Simulation summary

crystal  space group  system  method  remark  classical (Franck-Condon) emission energy for radiative hole capture at charge +3 [eV]  optical ionization energy (vertical) for hole detrapping from charge +4 [eV]
monoclinic HfO2  P21/c  C on O's site, on the O site with 3 Hf neighbours at a mean 2.08 Å, net spin 0 μB at charge +4 and 1 μB at charge +3, in a metastable form at charge +3  DFT (r2SCAN)  it has rearranged away from the named sites; the host also self-traps holes; such energies were too low in their lab check  0.71  3.19